DFT results

| Formula | Symmetry | Functional | Remark | Result | experiment |
|---|---|---|---|---|---|
| O$_{12}$Sb$_{5}$Y$_{3}$(211) | I-43m, cubic | DFT (r2SCAN) | may be polar | surface energy 0.93 J/m² | - |
| Sb | Im-3m | r²SCAN+rVV10 | - | density 7.63 g/cm³; energy above competing phases 319 meV/atom; cohesive energy 2.48 eV/atom; states at Fermi level 0.59 per eV per atom | Sb (R-3m): cohesive energy = 262.3 kJ/mol (enthalpy of atomization at 298 K); Sb (hexagonal, R-3m): density = 6.69 g/cm³ (293 K) |